Simulation summary

| Compound | Case | Method | Remark | E_des of the etch product [eV] |
|---|---|---|---|---|
| amorphous HfF₄ | reaction Hf(NMe2)* + 3 F* → Hf vacancy + HfF3(NMe2)(g) at a top Hf atom (originally bonded to 6 F), cell area 1.39 nm² | RPBE//r²SCAN+rVV10 | not checked against measurements; one site of one small amorphous model | 0.69 |
| β-ZrF4(100) | reaction Zr(OCH3)* + 3 F* → Zr vacancy + ZrF3(OCH3)(g) at a top Zr atom (originally bonded to 6 F), 1.54 nm² cell | rev-vdW-DF2//r²SCAN+rVV10 | not checked against measurements | 2.98 |
| fluorinated wurtzite ZnO(10-10), with 11.9 F per nm² | reaction Zn(C2H5)2* → Zn vacancy + Zn(C2H5)2(g) at a top Zn atom (originally bonded to 4 F and 1 O), 1.34 nm² cell | ωB97M-V//r²SCAN+rVV10 | not checked against measurements; a state may be metastable; the surface is metastable, as it has a lower form | 1.29 |
| m-HfO₂(1̄11) fluorinated to 18.3 F per nm² | reaction Hf(NH2)2* + 2 F* → Hf vacancy + HfF2(NH2)2(g) at a top Hf atom (originally bonded to already come out onto the surface, 6.3 Å from its site, and has 6 F), reconstructed surface, 1.31 nm² cell | HSE06-D3(BJ)//r²SCAN+rVV10 | not checked against measurements; the surface has many rebuilt forms, and lower ones may exist; the surface is metastable, as it has a lower form | 3.42 |
| NiCl₂ (101̄4) with one NiCl₂ unit added | reaction Ni(hfac)2* → Ni(hfac)2(g) at the added Ni atom (originally bonded to 4 Cl), cell area 1.44 nm² | rev-vdW-DF2//r²SCAN+rVV10 | not checked against measurements; a structure isn't fully relaxed; another spin state is close in energy; crowded by its periodic images | 0.51 |
| LaCl₃(101̄0) | reaction La(py)* + 3 Cl* → La vacancy + LaCl3(py)(g) (py = pyridine) at a top La atom (originally bonded to 8 Cl), cell area 1.96 nm² | RPBE//r²SCAN+rVV10 | not checked against measurements | 1.65 |
| fluorinated α-Al2O3(0001), with 15.3 F per nm² | reaction Al(hfac)2* + F* → Al vacancy + AlF(hfac)2(g) at a top Al atom (originally bonded to 3 O and 3 F), 1.37 nm² cell | rev-vdW-DF2//r²SCAN+rVV10 | not checked against measurements | 1.46 |
| fluorinated monoclinic HfO2(-111), with 18.3 F per nm² | reaction Hf(NH3)2* + 4 F* → Hf vacancy + HfF4(NH3)2(g) at a top Hf atom (originally bonded to already come out onto the surface, 6.3 Å from its site, and has 6 F), in a rebuilt form of the surface, 1.31 nm² cell | HSE06-D3(BJ)//r²SCAN+rVV10 | not checked against measurements; the surface has many rebuilt forms, and lower ones may exist; the surface is metastable, as it has a lower form | 3.70 |
| bare bixbyite In2O3(111) | reaction In(hfac)3* + 3 H* (on O) → In vacancy holding 3 H + In(hfac)3(g) at a top In atom (originally bonded to 5 O), 1.78 nm² cell | r²SCAN+rVV10 | not checked against measurements; a state may be metastable; crowded by its periodic images | 4.06 |
| beta-ZrF₄ (100) | reaction Zr(acac)3* + F* → Zr vacancy + ZrF(acac)3(g) at a top Zr atom (originally bonded to 6 F), cell area 1.54 nm² | rev-vdW-DF2//r²SCAN+rVV10 | not checked against measurements; a state may be metastable; crowded by its periodic images | 3.18 |
| amorphous AlOF | reaction Al(HCOO)2* + F* → Al vacancy + AlF(HCOO)2(g) at a top Al atom (originally bonded to 4 F and 2 O), reconstructed surface, 1.39 nm² cell | HSE06-D3(BJ)//r²SCAN+rVV10 | not checked against measurements; a state may be metastable; one site of one small amorphous model | 5.82 |
| α-AlF₃(011̄2), five-coordinated site | reaction Al(hfac)3* → Al vacancy + Al(hfac)3(g) at a top Al atom (originally bonded to 5 F), cell area 1.92 nm² | HSE06-D3(BJ)//r²SCAN+rVV10 | not checked against measurements; a state may be metastable | 2.35 |
| NiF₂(110) | reaction NiCl2* → Ni vacancy + NiCl2(g) at a top Ni atom (originally bonded to 5 F), cell area 1.20 nm² | r²SCAN+rVV10 | not checked against measurements; a state may be metastable | 4.55 |
| bare CoO(100) | reaction Co(hfac)2* + 2 H* (on O) → Co vacancy holding 2 H + Co(hfac)2(g) at a top Co atom (originally bonded to 5 O), 1.42 nm² cell | rev-vdW-DF2//r²SCAN+rVV10 | not checked against measurements; a structure isn't fully relaxed; another spin state is close in energy; crowded by its periodic images; its electronic state is in doubt | 2.45 |
| fluorinated β-Ga2O3(010), with 11.6 F per nm² | reaction Ga(acnac)* + 2 F* → Ga vacancy + GaF2(acnac)(g) (acnac = 4-iminopent-2-en-2-olate) at a top Ga atom (originally bonded to 3 F and 2 O), 1.37 nm² cell | r²SCAN+rVV10 | not checked against measurements; the surface is metastable, as it has a lower form | 5.16 |
| MgF2(110) | reaction Mg(PMe3)* + 2 F* → Mg vacancy + MgF2(PMe3)(g) at a top Mg atom (originally bonded to 5 F), 1.58 nm² cell | HSE06-D3(BJ)//r²SCAN+rVV10 | not checked against measurements | 6.34 |